{"formula": "Cs₂CuAgO₂ (cesium copper silver oxide)", "sg": "Fmmm", "xc": "hybrid DFT (HSE06)", "ρ [g/cm3]": 4.919, "⟨dNN⟩ [Å]": 2.253, "lattice parameter a [Å]": 6.213, "b lattice parameter [Å]": 13.80, "c lattice constant [Å]": 14.78, "avg. distance from Ag to its 2 NNs [Å]": 2.074}
{"formula": "MgHgZnCdS₄", "sg": "Cm", "xc": "DFT-PBEsol", "ρ [g/cm3]": 4.823, "⟨dNN⟩ [Å]": 2.403, "lattice parameter a [Å]": 13.29, "b lattice parameter [Å]": 4.009, "c lattice constant [Å]": 6.964, "lattice angle β of the conventional cell [deg]": 99.90}
{"formula": "intermetallic Au₆MgCu₇", "sg": "Amm2", "xc": "DFT (r2SCAN)", "ρ [g/cm3]": 13.51, "⟨dNN⟩ [Å]": 2.589, "lattice parameter a [Å]": 4.400, "b lattice parameter [Å]": 4.401, "c lattice constant [Å]": 20.96, "avg. distance from Mg to its 10 NNs [Å]": 2.705}
{"formula": "Ta3NbCr8", "sg": "P-4m2", "xc": "DFT (r2SCAN)", "ρ [g/cm3]": 10.69, "⟨dNN⟩ [Å]": 2.571, "lattice parameter a [Å]": 4.867, "c lattice constant [Å]": 6.896, "avg. distance from Ta to its 16 NNs [Å]": 2.886, "avg. distance from Nb to its 16 NNs [Å]": 2.889}
{"formula": "LiSrP (lithium strontium phosphide)", "sg": "Pnma", "xc": "DFT-PBEsol", "ρ [g/cm3]": 3.305, "⟨dNN⟩ [Å]": 2.748, "lattice parameter a [Å]": 7.378, "b lattice parameter [Å]": 4.367, "c lattice constant [Å]": 7.829, "avg. distance from P to its 9 NNs [Å]": 2.927}
{"formula": "Mn₂Fe₃Ge₃ (manganese iron germanide)", "sg": "R-3m", "xc": "DFT-PBEsol", "remark": "doubtful", "ρ [g/cm3]": 9.074, "⟨dNN⟩ [Å]": 2.450, "lattice parameter a [Å]": 8.002, "c lattice constant [Å]": 4.904, "avg. distance from Mn to its 8 NNs [Å]": 2.451, "avg. distance from Fe to its 8 NNs [Å]": 2.451}
{"formula": "Mg₂Rh₄AlSi (magnesium rhodium aluminum silicide)", "sg": "P4/mmm", "xc": "DFT (r2SCAN)", "ρ [g/cm3]": 7.957, "⟨dNN⟩ [Å]": 2.583, "avg. distance from Si to its 8 NNs [Å]": 2.572, "avg. distance from Al to its 8 NNs [Å]": 2.617}
{"formula": "Sc₂In₄Te₃S₅", "sg": "Pm", "xc": "r2SCAN+D3(BJ)", "ρ [g/cm3]": 4.682, "⟨dNN⟩ [Å]": 2.571, "lattice parameter a [Å]": 6.943, "b lattice parameter [Å]": 4.026, "c lattice constant [Å]": 14.28, "lattice angle β of the conventional cell [deg]": 104.0}